| Crystal | Space group | Case | Functional | Remark | Result |
|---|---|---|---|---|---|
| beta-silicon carbide | - | Ni-on-C substitution, neutral charge state, defect density 1×10²⁰ cm⁻³ | HSE06 (partly with r2SCAN force constants) + T-matrix and Boltzmann transport | the same calculation in r2SCAN missed its lab check; may not be converged in the phonon mesh; from a small supercell, whose images affect the defect strongly | lattice thermal conductivity at 300 K (with only the defect's mass change) 277 W/(m K); lattice thermal conductivity at 300 K (with only the defect's force-constant change) 149 W/(m K) |
| α-aluminum oxide | R-3c | Ge-on-Al substitution, defects of charge +1 at 1 × 10²⁰ cm⁻³, no scattering by free electrons or holes | HSE06 (partly with r2SCAN force constants) + T-matrix and Boltzmann transport | the same calculation in r2SCAN missed its lab check on dopants that give free carriers; the defect's scattering is probably a little low | lattice thermal conductivity at 300 K (perpendicular to c) 32.3 W/(m K); lattice thermal conductivity at 300 K (along c) 33.4 W/(m K) |
| wurtzite aluminum nitride | - | H-on-N substitution, defects of charge +2 at 1 × 10²⁰ cm⁻³, no scattering by free electrons or holes | r2SCAN + T-matrix and Boltzmann transport | this method missed its lab check on dopants that give free carriers; the defect's scattering is probably a little low | lattice thermal conductivity at 300 K (perpendicular to c) 170 W/(m K); lattice thermal conductivity at 300 K (along c) 154 W/(m K) |
| beta-gallium(III) oxide | - | Zr-on-Ga substitution, octahedral Ga site, +1 charge state, free-carrier scattering neglected, directionally averaged | HSE06 (partly with r2SCAN force constants) + T-matrix and Boltzmann transport | the same calculation in r2SCAN missed its lab check on dopants that give free carriers; the defect's scattering is probably a little low | lattice thermal conductivity at 300 K (1e17 defects/cm³) 16.2 W/(m K); lattice thermal conductivity at 300 K (1e18 defects/cm³) 16.2 W/(m K); lattice thermal conductivity at 300 K (1e19 defects/cm³) 16.0 W/(m K); lattice thermal conductivity at 300 K (1e20 defects/cm³) 14.5 W/(m K); lattice thermal conductivity at 300 K (1e21 defects/cm³) 9.89 W/(m K) |
| diamond (carbon) | - | substitutional Zn impurity, q = +1, 2S = 3, no scattering by free electrons or holes | r2SCAN + T-matrix and Boltzmann transport | this method missed its lab check on dopants that give free carriers; leaves out scattering by the defect's spin or reorientation; rough, as it's largely extrapolated to long waves | lattice thermal conductivity at 300 K (1e21 defects/cm³) 166 W/(m K) |
| ZnInGaO4 | R3m | Sb on Ga's site, ordered model, charge +2, no free-carrier scattering, 1e20 defects/cm³, averaged over directions | HSE06 (partly with r2SCAN force constants) + T-matrix and Boltzmann transport | the same calculation in r2SCAN missed its lab check on dopants that give free carriers; the defect's scattering is probably a little low; the real, disordered material conducts heat much less well | lattice thermal conductivity at 300 K (with only the defect's force-constant change) 23.3 W/(m K) |